First-principles data

rev-vdW-DF2 with HSE06 band edges gives Se on O's site in tetragonal PbTiO3 (P4mm) (on the 1b site with 1 Ti neighbours at a mean 1.76 Å, with the pure elements as reservoirs) (remark: not checked against measurements) a formation energy with the Fermi level at midgap of 4.02 eV and a preferred defect charge q with the electron chemical potential at mid-gap of 0.00 e.
r2SCAN with HSE06 band edges predicts that interstitial Co in HfZrO4 (Cmmm) (with the pure elements as reservoirs) (remark: a lower state may be missing; not checked against measurements) has a formation energy with the Fermi level at midgap of 1.30 eV and a preferred defect charge q with the electron chemical potential at mid-gap of 2 e.
rev-vdW-DF2 with HSE06 band edges gives substitutional Se on the Sb site (SeSb) in GaAlSb$_2$ (P$\bar{4}$m2) (an ordered alloy, with the pure elements as reservoirs) (remark: not checked against measurements) a formation energy with the Fermi level at midgap of -0.56 eV and a preferred defect charge q with the electron chemical potential at mid-gap of 1 e.
HSE06 gives substitutional S on the Te site (STe) in Mg$_3$CdTe$_4$ (P$\bar{4}$3m) (an ordered alloy, with the pure elements as reservoirs) (remark: not checked against measurements) a formation energy with the Fermi level at midgap of -0.68 eV, a preferred defect charge q with the electron chemical potential at mid-gap of 0.00 e and a defect formation energy at the valence band maximum (q = 0) of -0.68 eV.
rev-vdW-DF2 with HSE06 band edges gives vanadium (V, which isn't a vacancy) on Ti's site in tetragonal BaTiO3 (P4mm) (with the pure elements as reservoirs) (remark: the perfect host is probably unstable at 0 K; not checked against measurements) a formation energy with the Fermi level at midgap of 1.52 eV and a preferred defect charge q with the electron chemical potential at mid-gap of 1 e.
r2SCAN with HSE06 band edges gives Ge on Al's site in Ga7AlAs8 (F-43m) (an ordered alloy, with the pure elements as reservoirs) (remark: not checked against measurements) a formation energy with the Fermi level at midgap of 1.46 eV and a preferred defect charge q with the electron chemical potential at mid-gap of 1 e.
r2SCAN with HSE06 band edges gives substitutional Rh on the Li site (RhLi) in ferroelectric LiNbO$_3$ (with the pure elements as reservoirs) (remark: not checked against measurements) a formation energy with the Fermi level at midgap of 2.53 eV and a preferred defect charge q with the electron chemical potential at mid-gap of 2 e.
r2SCAN with HSE06 band edges gives substitutional Ni on the Mg site (NiMg) in MgZn$_7$Se$_8$ (F$\bar{4}$3m) (an ordered alloy, with the pure elements as reservoirs) (remark: not checked against measurements) a formation energy with the Fermi level at midgap of 2.57 eV and a preferred defect charge q with the electron chemical potential at mid-gap of 0.00 e.
HSE06 predicts that an Ar interstitial (Ar$_{i}$) in CdTe (with the pure elements as reservoirs) (remark: a lower state may be missing; not checked against measurements) has a formation energy with the Fermi level at midgap of 2.10 eV, a preferred defect charge q with the electron chemical potential at mid-gap of 0.00 e and a defect formation energy at the valence band maximum (q = 0) of 2.10 eV.
rev-vdW-DF2 with HSE06 band edges gives a B interstitial (B$_{i}$) in Al$_4$Sb$_3$As (P$\bar{4}$3m) (an ordered alloy, with the pure elements as reservoirs) (remark: a lower state may be missing; not checked against measurements) a formation energy with the Fermi level at midgap of 3.22 eV and a preferred defect charge q with the electron chemical potential at mid-gap of 1 e.
r2SCAN+rVV10 with HSE06 band edges predicts that substitutional Y on the Ge site (YGe) in Ge$_4$Se$_3$S (P$\bar{1}$) (an ordered alloy, on the 2i site with 1 S + 2 Se neighbours at a mean 2.53 Å, with the pure elements as reservoirs) (remark: not converged with the cell's size; not checked against measurements) has a formation energy with the Fermi level at midgap of -3.85 eV and a preferred defect charge q with the electron chemical potential at mid-gap of 1 e.
r2SCAN with HSE06 band edges gives substitutional Sc on the Sn site (ScSn) in Zn$_2$SnO$_4$ (P4$_1$22) (with the pure elements as reservoirs) (remark: not checked against measurements) a formation energy with the Fermi level at midgap of -3.29 eV and a preferred defect charge q with the electron chemical potential at mid-gap of -1 e.